Simulation summary

Al2(Se2O5)(SeO3)2 (Pc, monoclinic) / r2SCAN / formation energy per atom -1.52 eV per atom
KNa2SbSe4 (I-42m, tetragonal) / r²SCAN with spin–orbit coupling / depth of the split-off band below the valence-band maximum 0.21 eV / spin splitting of the valence band 2 meV / valence-band spin-splitting coefficient α 0.07 eV Å / conduction-electron spin splitting 0.00 meV